According to r2SCAN, the HgZn3SSe3(010) surface (Cm) (4.0 Å film) has an electron affinity of 3.61 eV.

At the r2SCAN+SOC level, the TlCdBr3(001) surface (Pnma) (7.6 Å film) (remark: doubtful: it includes the strain energy of another functional's geometry) shows a surface energy of 0.11 J/m2.

According to BEEF-vdW, Pb substituting for Al (Pb_Al) in nickel aluminum oxide (I4_1/amd) (1 in 8) has a density of states within about 0.4 eV of the Fermi level of 0.288 states/eV per atom, a spin polarisation near the Fermi level of -88.76 %, a net spin moment of the cell of 7.034 μB and a largest spin moment on one atom of 1.508 μB.

At the PET-MAD-S 1.6 (machine-learned potential) level, a neutral vacant Ta site (Va_Ta) in CaTaPd6 (P4/mmm) (32-atom cell, from the pure elements) shows a defect formation energy of 2.74 eV.

According to r2SCAN, a neutral Se vacancy (site 2 of 2) in LiAlSe2 (Pna21) (32-atom cell, from the pure elements) has a defect formation energy of 3.68 eV.

According to r2SCAN, NbCr4Ga (F-43m) has a lattice constant a of 6.794 Å.

According to HISS+SOC, the platinum monoboride(11-20) surface (P-3m1) (4.6 Å film) (remark: doubtful: it includes the strain energy of another functional's geometry) has a surface energy of 2.08 J/m2.

According to LDA, the ordered In0.5Ga0.5Sb(110) surface (Pmc2_1) (11.6 Å film) has an electron affinity of 4.16 eV.

According to BLYP, the (001) surface of Ba2InO4 (I4/mmm) (19.8 Å film) (remark: doubtful: it includes the strain energy of another functional's geometry) has a surface energy of 0.40 J/m2.

According to r2SCAN, Cd substituting for Ag (Cd_Ag) in Zr2AuAg (I4/mmm) (1 in 8) has a lattice constant a of 4.282 Å, a lattice constant c of 8.524 Å, a mean distance from the doped site to its 12 nearest neighbours of 3.046 Å and a change in volume per atom of 0.451 %.

According to r2SCAN+D3(BJ), a sheet of HfSeH2 (R-3m) (3 layers) has an electron affinity of 4.75 eV.

At the r2SCAN level, Mg substituting for In (Mg_In) (7-fold site) in Pt3In4 (R-3m) (1 in 16) shows a lattice constant a of 4.195 Å, a lattice constant c of 28.88 Å, a mean distance from the doped site to its 7 nearest neighbours of 2.866 Å and a change in volume per atom of -0.494 %.